First-principles data

Within r2SCAN, SnZrO3 [Amm2] is found to have a me* of 0.37 m₀.
Within vdW-DF-C09, WTaMoCo5 [Cm] (on the lattice of WTaMoRu5) is found to have an electronic DOS in a window of about ±0.2 eV centered on the Fermi energy of 1.218 states/eV per atom and a largest atomic spin magnetic moment of 0.002 μ_B.
Within PET-OMAD-S (machine-learned potential), BaScAgTe3 [Cmcm] (remark: without LO-TO splitting) is found to have a highest optical phonon frequency at Γ of 198 1/cm.
Within r2SCAN, KU2Te6 [Immm] is found to have an electronic DOS in a window of about ±0.2 eV centered on the Fermi energy of 0.401 states/eV per atom, a spin polarisation of the electronic states near the Fermi level of 75.08 % and a largest atomic spin magnetic moment of 2.327 μ_B.
K2MnFeC6N6 [Fm-3m] was studied in r2SCAN, where its formation energy per atom equals -0.24 eV atom⁻¹.
Within PBEsol, TaZn7 [Fm-3m] (+3% uniaxial strain along [111]) is found to have a mean atomic volume of 14.7 A^3/atom.
Within r2SCAN, Ti4CrMoCo2 [P4/mmm] is found to have a lattice parameter a of 4.318 angstrom, a unit-cell parameter c of 6.149 angstrom, a crystallographic density Dx of 6.622 g/cc and an average nearest-neighbor distance ⟨dNN⟩ of 2.636 angstrom.
Within PET-OMAD-S (machine-learned potential), LuAuO2 [R-3m] is found to have a mean atomic volume of 15.3 A^3/atom.
BaSrAu3 [Amm2] (at 4 GPa) was studied in r2SCAN, where its longest Au–neighbour distance in the first coordination sphere equals 3.376 angstrom and its ΔV/V0 equals -7.533 %.
Within HSE06, Y2Hf2Rh3 [R-3m] is found to have a calculated electronic band gap of 0.00 eV.
Within r²SCAN+rVV10, La2PdCuO6 [R-3] (+3% biaxial strain in the (0001) plane) is found to have an electronic DOS in a window of about ±0.2 eV centered on the Fermi energy of 0.455 states/eV per atom.
FeCo10Ni [Pmm2] (at 5 GPa) was studied in r2SCAN, where its electronic DOS in a window of about ±0.4 eV centered on the Fermi energy equals 0.775 states/eV per atom, its spin polarisation of the electronic states near the Fermi level equals -65.94 % and its largest atomic spin magnetic moment equals 2.707 μ_B.